DFT results

- LaBiO2Se (space group P2_1/m): HSE06 mean interatomic distance between selenium and its 11 nearest neighbouring atoms 3.371 angstrom